Q: What does DFT-r2SCAN give for Ca5YZn6 in Cmmm?
A: The volume per atom is 24.0 Å^3/atom.